First-principles data

the reaction Ti(Cp)* → Ti* + (Cp)* on Si/Ti-terminated C54-TiSi2(131) (axes a < b < c) was studied in optB88-vdW//rev-vdW-DF2 (remark: the same calculation in rev-vdW-DF2 missed its lab check; a much lower path may exist), where its Ea from the adsorbed reactant equals 1.67 eV.
Within RPBE//rev-vdW-DF2, Ni(cyclo[CCHCHCHCH])(CH2CHCH2)* → Ni(CH2CHCH2)* + cyclo[CCHCHCHCH]* on the Al/Ni-terminated NiAl(110) surface is found to have an Ea from the adsorbed reactant of 0.61 eV.